First-principles data

Formula; System; Functional; Remark; Result
the reaction MoO2F2* → MoO2F* + F* on Mo(110) precovered with 10.7 O per nm²; 1.12 nm² cell; RPBE//rev-vdW-DF2; "the layer has a lower arrangement that the search missed; the layer rearranges into a higher form than its reference, and a lower one may exist"; "energy of the activated complex relative to the reactant in the gas phase -0.43 eV; transition-state destabilization relative to the clean surface, both energies referenced to the gas (positive = less stable) 1.59 eV"
reaction Ir(C2H4)2(Cp)* → Ir(C2H4)(Cp)* + C2H4* on Ir(111) precovered with 5.0 O per nm²; cell cross-section 1.61 nm^2; r²SCAN+rVV10//rev-vdW-DF2; "the same calculation in rev-vdW-DF2 missed its lab check on clean surfaces' barriers; any barrier to entering the layer is left out"; energy of the activated complex relative to the reactant in the gas phase 0.04 eV
reaction Ru(chd)(CO)3* → Ru(cyclo[CH2CHCHCHCHCH])(CO)3* + H* on Ru(10-15) precovered with 5.9 O per nm²; 1.69 nm² cell, chd: 1,3-cyclohexadiene; optB88-vdW//rev-vdW-DF2; "the same calculation in rev-vdW-DF2 missed its lab check on clean surfaces' barriers; the layer rearranges into a higher form than its reference, and a lower one may exist; the search may have missed a lower arrangement of the layer"; energy of the activated complex relative to the reactant in the gas phase -1.20 eV